Simulation summary

Compound & Symmetry & System & Method & net atomic charge from Bader analysis for one Te atom 2.7 Å from the center of the defect [e] & q_Bader(Te) averaged over 3 atoms 3.0 Å from the defect center [e] & q_Bader(Cd) averaged over 3 atoms 4.4 Å from the defect center [e] & q_Bader(Cd) averaged over 4 atoms 4.7 Å from the defect center [e] & q_Bader(Cd) averaged over 3 atoms 5.0 Å from the defect center [e] \\
\hline
zinc-blende CdTe & F-43m & Ag on Cd's site next to interstitial H, charge 0 & r2SCAN & -0.14 & -0.53 & 0.59 & 0.59 & 0.59 \\